First-principles data

compound, symmetry, functional, result
Fe₇Ir, "P4/mmm, No. 123", r²SCAN with spin–orbit coupling, "orbital moments (spins along c, Ir) 0.067 μB; orbital moments (spins along a, Ir) 0.050 μB"
Pb₂MnI₆, "P-31m, No. 162", r²SCAN with spin–orbit coupling, "orbital moments (spins along c, Mn) 0.027 μB; orbital moments (spins along [1 −1 0], Mn) 0.028 μB"
NiPt₉Al₂, "P4/mmm, No. 123", r²SCAN with spin–orbit coupling, "orbital moments (spins along a, Ni) 0.056 μB; orbital moments (spins along c, Ni) 0.050 μB"
SrWMnP₂, "I-4m2, No. 119", r²SCAN with spin–orbit coupling, "orbital moments (spins along c, Sr) -0.003 μB; orbital moments (spins along c, W) -0.027 μB; orbital moments (spins along [110], Sr) -0.004 μB; orbital moments (spins along [110], W) 0.041 μB"